Computed values

rVV10 predicts that Br<sub>3</sub>ClI<sub>4</sub>Sr<sub>4</sub> (space group P1) (remark: doubtful: the cell and its end members may not have kept one structure) has a SrBrI–SrClI mixing energy (C2/m endmembers as reference) of 9.720 meV per atom.
r2SCAN+rVV10 predicts that BrClI<sub>2</sub>Sr<sub>2</sub> (space group Cm) (remark: doubtful: the cell and its end members may not have kept one structure) has a SrBrI–SrClI mixing energy (C2/m endmembers as reference) of 19.08 meV per atom.